At the DFT-r2SCAN level, cubic In32B (space group Pm-3m, #221) (spin-restricted) shows a density ρ of 7.20 g/cm^3, a cohesive energy Ec of 2.45 eV/atom and a DOS(EF) of 0.395 per eV per atom. According to DFT-HSE06, cubic Ba2CaTeO6 (space group Fm-3m, #225) has a calculated minimum direct energy gap of 5.22 eV. According to r²SCAN+rVV10, the (10-10) facet of sudburyite (palladium antimonide) (space group P63/mmc, #194) has an E_surf of 0.98 J/m². According to DFT-r2SCAN, orthorhombic V12MnGe3 (space group Pmmm, #47) has a ΔHf of -0.31 eV/atom. According to DFT-r2SCAN, orthorhombic SrZnGe2 (space group Cmcm, #63) has a compression modulus of 57 GPa. At the DFT-r2SCAN level, a (01-12)-oriented rhombohedral Ba3Ru2O9 surface (space group R-3m, #166) shows an E_surf of 0.59 J/m². According to DFT-r2SCAN, Mn3Pd7 (space group Cmmm) has a calculated band gap Eg of 0.00 eV. According to DFT-r2SCAN, monoclinic HfZr5N6 (space group C2/m, #12) has a ΔHf of -1.94 eV/atom. According to DFT-r2SCAN, hexagonal LaIr5 (space group P6/mmm, #191) has a density ρ of 17.11 g/cm^3, a formation energy ΔEcp relative to the most competing phases of 81 meV per atom, a cohesive energy Ec of 6.90 eV/atom and a DOS(EF) of 1.24 per eV per atom. According to evGW0 from r²SCAN, orthorhombic barium titanate has an Eg^dir (evGW₀) of 4.87 eV. Experiment gives BaTiO3 (tetragonal, P4mm) a smallest direct gap of 3.13 eV (single crystal, 298 K, from k^2 extrapolation, optical absorption edge). According to r²SCANh, Sr3Zr4V(AsO4)8 (space group C2) has a volume per atom of 14.3 Å³/atom. According to DFT-r2SCAN, tetragonal CuMg4O5 (space group I4/mmm, #139) has a density ρ of 4.30 g/cm^3, a formation energy ΔEcp relative to the most competing phases of 38 meV per atom, a cohesive energy Ec of 4.99 eV/atom and a DOS(EF) of 0.09 per eV per atom. At the DFT-r2SCAN level, monoclinic Ir3Si5 (space group P21/c, #14) shows a density ρ of 10.07 g/cm^3, a formation energy ΔEcp relative to the most competing phases of -48 meV per atom and a cohesive energy Ec of 6.25 eV/atom. In experiments on it, the density is 10.17 g/cm³ (monoclinic). At the DFT-r2SCAN level, garnet-type Li3Nd3W2O12 (remark: 4f moments left out) shows a deinsertion voltage for the most easily removed lithium atom of 5.51 V, an effective volume of the most weakly bound Li atom of -2.8 Å3, a binding energy of the most easily removed Li atom of 5.51 eV and a change in total magnetic moment of the cell on removing one Li atom of 1 μB. At the DFT-r2SCAN level, orthorhombic Hf3N2 (space group Immm, #71) shows a compression modulus of 215 GPa. According to DFT-r2SCAN, a neutral vacancy on the oxygen sublattice (VO) in 6H-Ba3ZnSb2O9 has a net magnetic moment of the vacancy supercell relative to the pristine supercell of 0.00 μB. According to DFT-r2SCAN, hexagonal Nb36CuGa17C18 (space group P-6m2, #187) has a shear modulus μ of 110 GPa and an elastic modulus of 277 GPa. At the DFT-r2SCAN level, Er4P3Te (space group P63/mmc) shows a density ρ of 7.88 g/cm^3, a formation energy ΔEcp relative to the most competing phases of -11 meV per atom and a DOS(EF) of 0.17 per eV per atom. According to r²SCAN+rVV10, the (100) facet of gittinsite (CaZrSi2O7) has an E_vac − E_CBM (semilocal DFT) of 2.89 eV and a semilocal ionization energy of 8.28 eV. At the r²SCAN+rVV10 level, monoclinic Mg2CdS3 (space group Cc, #9) shows a magnetic moment per atom of 0.00 Bohr magnetons per atom. According to DFT-HSE06, tetragonal MgAl2GeN4 (space group I-42m, #121) has a minimum vertical separation between the two lowest conduction bands near the CBM (HSE06, up to 5 eV) of 0.02 eV. At the DFT-HSE06 level, BaPd(SeO3)2 (space group C2/c) shows a ΔHf of -1.33 eV/atom. According to optB86b-vdW, monoclinic ZrSe2S (space group P21/m, #11) has a volume per atom of 22.5 Å³/atom. At the DFT-r2SCAN level, tetragonal Pd7CdAs2 (space group I4/mmm, #139) shows a ΔHf of -0.39 eV/atom. According to DFT-r2SCAN, the (311) surface of ScFe2 (space group Fd-3m) has a workfunction of 3.68 eV. At the DFT-r2SCAN level, MnAl5 (space group P-62m) shows a shear modulus μ of 58 GPa and an elastic modulus of 139 GPa. According to HSE06, as a correction to r²SCAN+rVV10, a (211)-oriented cubic Ba4Nb6O19 surface (space group I23, #197) (remark: from the mean of two faces 1.6 eV apart; the crystal distorts in a learned potential) has a HSE06 ionization potential of 7.01 eV and an EA (HSE06) of 4.47 eV. At the r²SCAN+rVV10 level, zircon-type ScVO4 (space group I41/amd) shows a shear modulus μ of 50 GPa and an elastic modulus of 138 GPa. At the DFT-r2SCAN level, a (203)-oriented monoclinic V32N3 surface (space group P2/m, #10) shows a workfunction of 3.74 eV. According to DFT-r2SCAN, the (010) surface of Mg3Au6In (space group P21/m) has a workfunction of 4.41 eV. According to r²SCAN+rVV10, orthorhombic NbNiSi (space group Pnma, #62) has a shear modulus μ of 106 GPa and an elastic modulus of 276 GPa. According to r²SCAN+rVV10, cubic K6BaBr8 (space group Fm-3m, #225) has a self-trapped hole (STH) level above Ev of 2.48 eV, a hole self-trapping energy of 0.82 eV and a hole polaron hopping barrier of 0.303 eV.